Computed values

rev-vdW-DF2//r2SCAN+rVV10 predicts that SF6 adsorbed on dried amorphous SiO2, with strained, exposed Si and 1.4 free OH per nm² (coverage 0.69 per nm², intact) (remark: the same calculation in r2SCAN+rVV10 missed its lab check; one small patch, and a learned potential made the glass; the surface is metastable, as it has a lower form) has an adsorption energy (negative if bound) of -0.26 eV.
r2SCAN+rVV10 predicts that SiCl4/CoSi2(111), clean surface, Si-Co-Si trilayer termination (molecularly adsorbed at 0.91 per nm²) (remark: not checked against measurements; at best metastable, as a reacted form is lower in r2SCAN+rVV10) has an adsorption energy (negative if bound) of -0.41 eV.
RPBE//rev-vdW-DF2 predicts that cyclo[C(CH2CH3)CH2CH2CH2CH] adsorbed on Ni-terminated δ-Ni2Si(100) (axes b < a < c) (remark: the same calculation in rev-vdW-DF2 missed its lab check) has an adsorption energy (negative if bound) of -0.18 eV and a formation energy (against CH4(g) and H2(g)) of 6.61 eV.
rev-vdW-DF2//r2SCAN+rVV10 gives SbH3 adsorbed on hydroxylated α-Al2O3(0001) with 15.3 × 10¹⁴ bridging OH per cm² (molecularly adsorbed at 0.73 per nm²) (remark: not checked against measurements) an adsorption energy (negative if bound) of -0.37 eV.
optB88-vdW//rev-vdW-DF2 predicts that Mo(PF3)6 on O-precovered Mo(110) (6.8 O/nm²) (1.75 nm² of surface per periodic cell) (remark: the same calculation in rev-vdW-DF2 missed its lab check on clean surfaces) has an adsorption energy (negative if bound) of -0.88 eV and a change in adsorption energy from the clean surface (positive if weaker) of -0.23 eV.
rev-vdW-DF2 predicts that O2* on the Si-terminated hexagonal MoSi2(10-11) surface (remark: this method missed its lab check) has an adsorption energy (negative if bound) of -2.85 eV and a formation energy (against H2O(g) and H2(g)) of 2.00 eV.
r2SCAN+rVV10 gives Ru(EtCp)2 adsorbed on bare β-Mo2N(001) (coverage 0.69 per nm², intact) (remark: this method missed its lab check; partly dissociated, with a bond stretched by over 18%; the surface is metastable, as it has a lower form) an adsorption energy (negative if bound) of -2.39 eV.
RPA+rSE@PBEsol//r2SCAN+rVV10 predicts that acetic acid adsorbed on β-Si3N4(0001) with 6.0 NH2 and 6.0 NH per nm² (molecularly adsorbed at 0.67 per nm²) (remark: not checked against measurements) has an adsorption energy (negative if bound) of -0.67 eV.
rev-vdW-DF2//r2SCAN+rVV10 predicts that HNMe2 adsorbed on fluorinated monoclinic HfO2(001), with 7.6 bridging F per nm² (molecularly adsorbed at 0.95 per nm²) (remark: not checked against measurements; one of several forms of this termination; the surface is metastable, as it has a lower form) has an adsorption energy (negative if bound) of -1.59 eV.
rev-vdW-DF2//r2SCAN+rVV10 gives tricarbonyl(1,3-cyclohexadiene)ruthenium adsorbed on hydroxylated anatase TiO2(001), with 4.7 terminal OH per nm² (molecularly adsorbed at 0.78 per nm²) (remark: not checked against measurements; the real surface's reconstruction is left out) an adsorption energy (negative if bound) of -0.64 eV.
r2SCAN+rVV10 gives tBuNH2 adsorbed on Si(100)-(2×1), with one OH and one H on each dimer, and every OH on the same side of the row (coverage 0.85 per nm², intact) (remark: not checked against measurements) an adsorption energy (negative if bound) of -0.93 eV.
HSE06-D3//r2SCAN+rVV10 gives NH3 adsorbed on hydroxylated rutile SnO2(110), with 4.7 terminal OH and 4.7 bridging OH per nm² (coverage 0.78 per nm², intact) (remark: not checked against measurements; depends on the slab's thickness; at best metastable, as a reacted form is lower in r2SCAN+rVV10) an adsorption energy (negative if bound) of -0.58 eV.